Calculated properties

Crystal; Space group; Case; Theory; Result; observed
bismuth aluminum oxide (BiAlO3); R3m, no. 160; -; MACE-MPA-0+D3(BJ) (machine-learned potential); ΔE relative to R3c 9.02 meV atom⁻¹; -
Sn3Se2Te; I4/mmm, no. 139; -; PET-OMat-S (machine-learned potential); softest optical mode frequency at q = 0 (negative if unstable) -52.32 1/cm; -
orthorhombic tridymite (silicon(IV) oxide); C222_1, no. 20; [010] axis strained uniaxially by +1%; DFT (LDA); calculated energy band gap 5.83 eV; unstrained SiO2 (quartz, P3121): band gap 9.0 eV (approximate)
PbGeO2; Cm, no. 8; -; PBE0@PBE; calculated minimum direct energy gap 3.058 eV; -